Simulation summary

[HSE06+D3] Re(NH3)2O(OH)2·2H2O (#2): computed least direct gap = 1.03 eV, density = 3.21 g/cm³, energy above competing phases = 61 meV/atom
[r2SCAN+rVV10] RuNbO5 (P-1): computed least direct gap = 0.59 eV
[hybrid DFT (HSE06)] GeV2O4 (#227): computed least direct gap = 1.96 eV
[HSE06+D3] MgGeO4H2 (#8): computed least direct gap = 5.62 eV, density = 4.42 g/cm³
[r2SCAN+U+rVV10] NiZnSb2O5 (#2): computed least direct gap = 1.68 eV
[r2SCAN+U] Li6Ni2MnSc2VMo4O16 (P222): computed least direct gap = 2.48 eV
[r2SCAN+rVV10] VCdCaO3Te (#4): computed least direct gap = 0.83 eV
[DFT (r2SCAN)] In2SrBaSe5 (#14): computed least direct gap = 1.78 eV